Calculated properties

r2SCAN run on BaZn₂In in R3m, #160 finished: interband ε2 (3 eV) = 12, interband ε2 (5 eV) = 4.4
r2SCAN+rVV10 run on K₄EuGe₂Se₆ in C2, #5 finished: site moments (Eu) = 6.86 μB
r2SCAN run on Sr₂Pd₇Al₁₂ in P6̄, #174 finished: plasma frequency = 3.56 eV, rms Fermi velocity = 4.85 ×10⁵ m/s, resistivity times mean free path = 21.0 ×10⁻¹⁶ Ω m², lowest plasma frequency = 2.48 eV, highest plasma frequency = 5.07 eV, resistivity times mean free path along best axis = 11.7 ×10⁻¹⁶ Ω m²
r2SCAN run on green phase BaLu₂CuO₅ finished: bulk modulus = 141 GPa
r2SCAN run on V12P7 in P-6 finished: plasma frequency = 1.34 eV, rms Fermi velocity = 1.29 ×10⁵ m/s, resistivity times mean free path = 39.7 ×10⁻¹⁶ Ω m², lowest plasma frequency = 1.09 eV, highest plasma frequency = 1.72 eV, resistivity times mean free path along best axis = 26.1 ×10⁻¹⁶ Ω m²
r2SCAN run on HfPt₅As in P4/mmm, #123 finished: electrons per atom (filled shells, As 4p) = 3.5, band centre from the Fermi level (filled shells, As 4p) = -5.89 eV
r2SCAN run on Y₃PdCu₂ in P4/mmm, #123 finished: colour CIELAB (L*) = 72, colour CIELAB (a*) = 4, colour CIELAB (b*) = 17, colour CIELAB (C*) = 17
r2SCAN+rVV10 run on NbPdSe₅ in Cmcm, #63 finished: electrons per atom (filled shells, Pd 4d) = 8.8, band centre from the Fermi level (filled shells, Pd 4d) = -3.71 eV, electrons per atom (filled shells, Nb 4d) = 4.0, electrons per atom (filled shells, Se 4p) = 4.2, band centre from the Fermi level (filled shells, Se 4p) = -3.08 eV
r2SCAN+rVV10 shifted to the HSE06 gap run on Cs₂LaCuCl₆ in Fm3̄m, #225 finished: onset of direct absorption at 10 per μm = 4.57 eV, direct absorption at 589 nm = 0.00 per μm, efficiency of an ideal solar cell 0.5 μm thick by direct absorption = 0.0 %
HSE06 run on Sn5Te7 in P-3m1 finished: calculated band gap = 0.0 eV
r2SCAN run on Tl3Sc2CrS6 in C2/m finished: mean electron effective mass = 1.80 m_e
r2SCAN run on YPdGa₃ in Pnma, #62 finished: permittivity at 633 nm (ε1) = 1.8, permittivity at 633 nm (ε2) = 22
r2SCAN run on TiVCoAl in F4̄3m, #216 finished: volume = 14 Å³/atom
r2SCAN run on Sc6Ni2Rh in Immm finished: plasma frequency = 1.99 eV, rms Fermi velocity = 1.82 ×10⁵ m/s, resistivity times mean free path = 24.7 ×10⁻¹⁶ Ω m², lowest plasma frequency = 1.76 eV, highest plasma frequency = 2.21 eV, resistivity times mean free path along best axis = 22.7 ×10⁻¹⁶ Ω m²
r2SCAN+rVV10 run on La4Sb2PTe in P2/m finished: band centre from the Fermi level (filled shells, Sb 5p) = -2.14 eV, electrons per atom (filled shells, P 3p) = 3.9, band centre from the Fermi level (filled shells, P 3p) = -2.46 eV, electrons per atom (filled shells, Te 5s) = 1.6, band centre from the Fermi level (filled shells, Te 5s) = -11.99 eV, electrons per atom (filled shells, Te 5p) = 4.4
r2SCAN run on Mg₂Pt₂Al in C2/c, #15 finished: states at Fermi level with spin-orbit coupling = 0.22 per eV per atom, cohesive energy with spin-orbit coupling = 4.32 eV/atom
r2SCAN+U run on erythrosiderite (K₂FeCl₅·H₂O) finished: electrons per atom (filled shells, H 1s) = 0.4, band centre from the valence band top (filled shells, H 1s) = -7.52 eV, electrons per atom (filled shells, Cl 3p) = 5.6, band centre from the valence band top (filled shells, Cl 3p) = -1.28 eV
r2SCAN run on Zr₂Ni₃Pt₃ in Pmmm, #47 finished: states at the Fermi level = 0.24 per eV per atom
r2SCAN run on TiWCr₄ in F4̄3m, #216 finished: absorption of a small sphere in water (400 to 700 nm) = 7.8 μm²/μm³, absorption of a small sphere in water (700 to 1350 nm) = 2.5 μm²/μm³
r2SCAN run on La8RhPt2 in C2/m finished: field gradient Vzz (Rh) = -7.13 ×10²¹ V/m², field gradient's asymmetry (Rh) = 0.54
r2SCAN run on Ca₂TiPd₃Sb₄ in P4̄m2, #115 finished: mean Bader charge (Ca) = 1.46 e, mean Bader charge (Ti) = 1.27 e, mean Bader charge (Pd) = -0.79 e, mean Bader charge (Sb) = -0.46 e
r2SCAN run on AgZnSb in Aem2, #39 finished: calculated band gap = 0.0 eV
r2SCAN run on LaPd2Cu3 in Cmmm finished: states at the Fermi level = 0.33 per eV per atom
r2SCAN run on La3Ni7Al2 in R-3m finished: formation energy = -0.4 eV/atom
r2SCAN+rVV10 run on W2MoSe2S4 in P3m1 finished: mean Bader charge (W) = 1.31 e, mean Bader charge (Mo) = 1.33 e, mean Bader charge (Se) = -0.56 e, mean Bader charge (S) = -0.70 e
r2SCAN with spin–orbit coupling run on Rb₂KAl₃F₁₂ in R3̄m, #166 finished: valence spin splitting = 0.00 meV, valence spin splitting coefficient α = 0.00 eV Å, conduction spin splitting = 0.00 meV, conduction spin splitting coefficient α = 0.00 eV Å
r2SCAN+U+rVV10 run on BaMoCl6 in R-3 finished: site moments (Mo) = 1.46 μB
r2SCAN run on MgAgGa in I4mm, #107 finished: electrons per atom (filled shells, Ag 4d) = 9.8, band centre from the Fermi level (filled shells, Ag 4d) = -5.75 eV, electrons per atom (filled shells, Ga 4s) = 1.6, band centre from the Fermi level (filled shells, Ga 4s) = -6.42 eV, electrons per atom (filled shells, Ga 4p) = 2.9, band centre from the Fermi level (filled shells, Ga 4p) = -3.25 eV
r2SCAN+rVV10 run on Cs₂K₅O₂Cl₃ in I4/mmm, #139 finished: distance to the next valence band = 0.00 eV
r2SCAN run on Dy2ReB6 in Pbam finished: unscreened plasma energy of free electrons = 2.34 eV, least unscreened plasma energy over polarisations = 1.31 eV, lowest plasmon = 19.27 eV, sunlight absorbed by an opaque piece = 56 %, daylight through a 10 nm film = 31 %, width of hyperbolic range = 0.00 eV
r2SCAN+rVV10 run on Nb₂PdSe₄S₂ in C2/m, #12 finished: bulk modulus = 44 GPa
r2SCAN+rVV10 run on CsInH in R-3m finished: colour CIELAB (L*) = 66, colour CIELAB (a*) = -5, colour CIELAB (b*) = -2, colour CIELAB (C*) = 6